Calculated properties

tetragonal InGaAs2 (112) [zincblende (110)]/orthorhombic InVO4 (001) heterojunction by r2SCAN+rVV10 with HSE06 band edges -> valence band lineup (film measured from the substrate) 2.73 eV, conduction band lineup (film measured from the substrate) -1.36 eV
trigonal Si3N4 (10-10)/rhombohedral BaTiO3 (11-20) heterojunction by r2SCAN+rVV10 with HSE06 band edges -> valence band lineup (film measured from the substrate) 1.99 eV, conduction band lineup (film measured from the substrate) 4.47 eV